r2SCAN shifted to the HSE06 gap run on In3PO4 [P63] finished: refractive index n (λ → ∞) = 2.58, clamped-ion dielectric permittivity ε(∞) = 6.67, refractive index n (λ = 589 nm) = 3.38, long-wavelength Δn = 0.434, optical birefringence at 589 nm = 1.479, threshold energy for direct absorption of 1 per micrometer = 2.21 eV
r2SCAN shifted to the HSE06 gap run on tetragonal Rb2KPdF6 [I4/m, no. 87] finished: refractive index n (λ → ∞) = 1.53, clamped-ion dielectric permittivity ε(∞) = 2.35, refractive index n (λ = 589 nm) = 1.55, long-wavelength Δn = 0.014, optical birefringence at 589 nm = 0.007, Abbe no. = 36
r2SCAN+U shifted to the HSE06 gap run on orthorhombic NiCoGeO4 [Imma, no. 74] finished: refractive index n (λ → ∞) = 2.00, clamped-ion dielectric permittivity ε(∞) = 4.01, refractive index n (λ = 589 nm) = 2.05, long-wavelength Δn = 0.011, optical birefringence at 589 nm = 0.013, Abbe no. = 29
r2SCAN+rVV10 shifted to the HSE06 gap run on CsCeGeS4 [P21/m] finished: refractive index n (λ → ∞) = 2.03, clamped-ion dielectric permittivity ε(∞) = 4.12, refractive index n (λ = 589 nm) = 2.08, long-wavelength Δn = 0.064, optical birefringence at 589 nm = 0.073, Abbe no. = 31
r2SCAN shifted to the HSE06 gap run on stillwellite-type PbBPO5 finished: refractive index n (λ → ∞) = 1.83, clamped-ion dielectric permittivity ε(∞) = 3.36, refractive index n (λ = 589 nm) = 1.86, long-wavelength Δn = 0.028, optical birefringence at 589 nm = 0.030, Abbe no. = 47
r2SCAN shifted to the HSE06 gap run on monoclinic LiCd2(SeO3)2(OH) [P21/c, no. 14] finished: refractive index n (λ → ∞) = 1.84, clamped-ion dielectric permittivity ε(∞) = 3.39, refractive index n (λ = 589 nm) = 1.87, long-wavelength Δn = 0.060, optical birefringence at 589 nm = 0.064, Abbe no. = 36
r2SCAN+rVV10 shifted to the HSE06 gap run on tetragonal CsKMg2P2 [P4mm, no. 99] finished: refractive index n (λ → ∞) = 2.45, clamped-ion dielectric permittivity ε(∞) = 6.01, refractive index n (λ = 589 nm) = 2.72, long-wavelength Δn = 0.006, optical birefringence at 589 nm = 0.033, threshold energy for direct absorption of 1 per micrometer = 2.39 eV
r2SCAN shifted to the HSE06 gap run on monoclinic EuGa2(SeO3)4 [P2/m, no. 10] finished: refractive index n (λ → ∞) = 1.88, clamped-ion dielectric permittivity ε(∞) = 3.54, refractive index n (λ = 589 nm) = 1.97, long-wavelength Δn = 0.055, optical birefringence at 589 nm = 0.083, threshold energy for direct absorption of 1 per micrometer = 2.31 eV
r2SCAN+rVV10 shifted to the HSE06 gap run on Cs3Pb2US6 [C2/m] finished: refractive index n (λ → ∞) = 2.39, clamped-ion dielectric permittivity ε(∞) = 5.73, refractive index n (λ = 589 nm) = 2.57, long-wavelength Δn = 0.189, optical birefringence at 589 nm = 0.269, threshold energy for direct absorption of 1 per micrometer = 2.75 eV
r2SCAN shifted to the HSE06 gap run on orthorhombic LiEu3SiO4Cl3 [Pmna, no. 53] finished: refractive index n (λ → ∞) = 1.80, clamped-ion dielectric permittivity ε(∞) = 3.24, refractive index n (λ = 589 nm) = 1.85, long-wavelength Δn = 0.021, optical birefringence at 589 nm = 0.026, Abbe no. = 18
r2SCAN shifted to the HSE06 gap run on GdLuCu2O2S2 [P4mm] finished: refractive index n (λ → ∞) = 2.53, clamped-ion dielectric permittivity ε(∞) = 6.39, refractive index n (λ = 589 nm) = 2.68, long-wavelength Δn = 0.098, optical birefringence at 589 nm = 0.137, threshold energy for direct absorption of 1 per micrometer = 2.62 eV
r2SCAN+U shifted to the HSE06 gap run on trigonal AcCrUO6 [P-31c, no. 163] finished: refractive index n (λ → ∞) = 2.04, clamped-ion dielectric permittivity ε(∞) = 4.17, refractive index n (λ = 589 nm) = 2.10, long-wavelength Δn = 0.115, optical birefringence at 589 nm = 0.132, Abbe no. = 26
r2SCAN shifted to the HSE06 gap run on MgGe2O5 [P-1] finished: refractive index n (λ → ∞) = 1.82, clamped-ion dielectric permittivity ε(∞) = 3.32, refractive index n (λ = 589 nm) = 1.85, long-wavelength Δn = 0.042, optical birefringence at 589 nm = 0.043, Abbe no. = 51
r2SCAN shifted to the HSE06 gap run on monoclinic Ag2Pd(NO2)4 [P21/c, no. 14] finished: refractive index n (λ → ∞) = 2.00, clamped-ion dielectric permittivity ε(∞) = 3.98, refractive index n (λ = 589 nm) = 2.09, long-wavelength Δn = 0.193, optical birefringence at 589 nm = 0.232, Abbe no. = 14
r2SCAN+U+rVV10 shifted to the HSE06 gap run on orthorhombic C2H6MnO6S [Fddd, no. 70] finished: refractive index n (λ → ∞) = 1.61, clamped-ion dielectric permittivity ε(∞) = 2.59, refractive index n (λ = 589 nm) = 1.62, long-wavelength Δn = 0.054, optical birefringence at 589 nm = 0.056, Abbe no. = 74
r2SCAN+rVV10 shifted to the HSE06 gap run on CdAl2Br8 [C2/m] finished: refractive index n (λ → ∞) = 1.83, clamped-ion dielectric permittivity ε(∞) = 3.33, refractive index n (λ = 589 nm) = 1.86, long-wavelength Δn = 0.052, optical birefringence at 589 nm = 0.057, Abbe no. = 31
r2SCAN shifted to the HSE06 gap run on BiCdO3 [R3] finished: refractive index n (λ → ∞) = 2.37, clamped-ion dielectric permittivity ε(∞) = 5.63, refractive index n (λ = 589 nm) = 2.76, long-wavelength Δn = 0.153, optical birefringence at 589 nm = 0.347, threshold energy for direct absorption of 1 per micrometer = 2.37 eV
r2SCAN shifted to the HSE06 gap run on monoclinic CoInTiS3 [P21/m, no. 11] finished: refractive index n (λ → ∞) = 3.45, clamped-ion dielectric permittivity ε(∞) = 11.9, refractive index n (λ = 589 nm) = 4.01, long-wavelength Δn = 0.553, optical birefringence at 589 nm = 1.397, threshold energy for direct absorption of 1 per micrometer = 1.19 eV
r2SCAN+rVV10 shifted to the HSE06 gap run on trigonal In2VTe4 [P-3m1, no. 164] finished: refractive index n (λ → ∞) = 3.02, clamped-ion dielectric permittivity ε(∞) = 9.09, refractive index n (λ = 589 nm) = 3.26, long-wavelength Δn = 0.325, optical birefringence at 589 nm = 0.199, threshold energy for direct absorption of 1 per micrometer = 1.19 eV
r2SCAN+rVV10 shifted to the HSE06 gap run on Ba2SnS4 [P21/m] finished: refractive index n (λ → ∞) = 2.21, clamped-ion dielectric permittivity ε(∞) = 4.86, refractive index n (λ = 589 nm) = 2.30, long-wavelength Δn = 0.063, optical birefringence at 589 nm = 0.061, Abbe no. = 16
r2SCAN shifted to the HSE06 gap with spin–orbit coupling run on Fr2RbTaPo4 [I-42m] finished: refractive index n (λ → ∞) = 2.44, clamped-ion dielectric permittivity ε(∞) = 5.96, refractive index n (λ = 589 nm) = 2.86, long-wavelength Δn = 0.029, optical birefringence at 589 nm = 0.032, threshold energy for direct absorption of 1 per micrometer = 1.41 eV
r2SCAN+rVV10 shifted to the HSE06 gap run on triclinic Rb3H2I3 [P-1, no. 2] finished: refractive index n (λ → ∞) = 1.74, clamped-ion dielectric permittivity ε(∞) = 3.04, refractive index n (λ = 589 nm) = 1.78, long-wavelength Δn = 0.032, optical birefringence at 589 nm = 0.035, Abbe no. = 26
r2SCAN+rVV10 shifted to the HSE06 gap run on triclinic C11H13NO3 [P-1, no. 2] finished: refractive index n (λ → ∞) = 1.74, clamped-ion dielectric permittivity ε(∞) = 3.03, refractive index n (λ = 589 nm) = 1.79, long-wavelength Δn = 0.388, optical birefringence at 589 nm = 0.446, Abbe no. = 20
r2SCAN+rVV10 shifted to the HSE06 gap run on trigonal TlAgCeCl6 [P-31c, no. 163] finished: refractive index n (λ → ∞) = 2.02, clamped-ion dielectric permittivity ε(∞) = 4.07, refractive index n (λ = 589 nm) = 2.49, long-wavelength Δn = 0.071, optical birefringence at 589 nm = 0.528, threshold energy for direct absorption of 1 per micrometer = 1.90 eV